According to r2SCAN+rVV10//rev-vdW-DF2, the dissociation of adsorbed SiHF₃ into adsorbed SiF₃ and H on Mo(111) (remark: the same calculation in rev-vdW-DF2 missed its lab check; it probably has a faster way to split; no saddle was found on the path) has a forward barrier on the proposed reaction coordinate, measured from the adsorbed reactant of 0.12 eV and a highest energy on the proposed pathway, relative to the vapor-phase reactant of -0.38 eV.